According to r²SCAN with half a core hole, an O atom (neighbours Ga at 1.89 Å (which has 4 O), Zn at 1.99 Å (4 O), Zn at 2.02 Å (4 O), Ga at 2.08 Å (5 O)) in amorphous InGaZnO4 generated with a cooling rate of 270 K/ps (defect-free, quenched sample 8, 1 eV broadening, energy scale calibrated to ZnO's measured peak) (remark: such values missed their lab check; a learned potential made the glass) has an onset of the O K-edge absorption (where the cross-section reaches 0.25 Mb) of 532.57 eV, a centroid of the O K-edge absorption (over 528 to 548 eV) of 539.33 eV, a peak energy of the O K-edge absorption (1st of 3 peaks) of 534.9 eV, a peak energy of the O K-edge absorption (2nd of 3 peaks) of 538.8 eV and a peak energy of the O K-edge absorption (3rd of 3 peaks) of 540.7 eV.